{"compound": "RP-structured Sr3Ti2O7", "system": "(001) film clamped to the lattice of SrMoO3, space group Fmm2, the ideal Ruddlesden-Popper cell's axes a ≤ b", "method": "r²SCAN+rVV10", "remark": "not checked against measurements; functionals give different space groups; the cell is polar, so this may be a frozen ferroelectric's response", "ionic dipole moment per unit volume from formal charges [μC cm⁻²]": 11.3}
{"compound": "a (001) superlattice of perovskite SrTiO3 and CaZrO3", "system": "1 and 1 cation planes in turn, stress-free, space group Pc, pseudocubic axes a ≤ b", "method": "DFT (LDA)", "remark": "not checked against measurements; the cell is polar, so this may be a frozen ferroelectric's response; omits the quantum motion that keeps real SrTiO3 non-polar", "ionic dipole moment per unit volume from formal charges [μC cm⁻²]": 21.1}
{"compound": "perovskite SrTiO3 with 1 substitutional Ti_Sr and 1 V_Sr in 8 formula units", "system": "lowest arrangement found, stress-free, space group Pm, pseudocubic axes a ≤ b ≤ c", "method": "DFT (LDA)", "remark": "not checked against measurements; functionals give different space groups; the cell is polar, so this may be a frozen ferroelectric's response; omits the quantum motion that keeps real SrTiO3 non-polar; includes local shifts around the defects", "ionic dipole moment per unit volume from formal charges [μC cm⁻²]": 43.1}
{"compound": "rutile TiO2 with 2 Ti replaced by Bi and 1 oxygen vacancy in a supercell of 12 formula units", "system": "lowest arrangement found, stress-free, space group Pm, the ideal rutile cell's axes a ≤ b", "method": "DFT-PBEsol", "remark": "not checked against measurements; the rutile cell is partly reconstructed; the rutile cell can't hold a distortion that may lower it; functionals disagree on whether it's polar; the cell is polar, so this may be a frozen ferroelectric's response; undoped rutile TiO2 comes out much too soft; includes local shifts around the defects", "ionic dipole moment per unit volume from formal charges [μC cm⁻²]": 17.3}
{"compound": "perovskite-structured BaTiO3", "system": "(110) film at +2% biaxial strain, space group Cm, pseudocubic axes a ≤ b", "method": "DFT-PBEsol", "remark": "not checked against measurements; the cell is polar, so this may be a frozen ferroelectric's response", "ionic dipole moment per unit volume from formal charges [μC cm⁻²]": 28.9}
{"compound": "Ba-site-substituted BaTiO3 in the perovskite structure (2 Ca per 8 f.u.)", "system": "one quasi-random cell, stress-free, space group P4mm, pseudocubic axes a ≤ b ≤ c", "method": "r²SCAN+rVV10", "remark": "not checked against measurements; the perovskite cell's tilts and polarity may come from its cation order; the cell is polar, so this may be a frozen ferroelectric's response; includes local shifts around the defects", "ionic dipole moment per unit volume from formal charges [μC cm⁻²]": 28.2}
{"compound": "perovskite SrTiO3 with 1 Zr for Ti in 4 formula units", "system": "(001) film at +2% biaxial strain, space group P1, pseudocubic axes a ≤ b", "method": "r²SCAN+rVV10", "remark": "not checked against measurements; for one orientation of the dopants; the cell is polar, so this may be a frozen ferroelectric's response; omits the quantum motion that keeps real SrTiO3 non-polar; includes local shifts around the defects", "ionic dipole moment per unit volume from formal charges [μC cm⁻²]": 21.8}
{"compound": "rutile TiO2 with 2 Ti replaced by Al and 1 oxygen vacancy in a supercell of 16 formula units", "system": "lowest arrangement found, (110) film at -2% biaxial strain, space group Fmm2, the ideal rutile cell's axes a ≤ b", "method": "r²SCAN+rVV10", "remark": "not checked against measurements; the rutile cell can't hold a distortion that may lower it; for one orientation of the dopants; the cell is polar, so this may be a frozen ferroelectric's response; undoped rutile TiO2 comes out much too soft; includes local shifts around the defects", "ionic dipole moment per unit volume from formal charges [μC cm⁻²]": 1.0}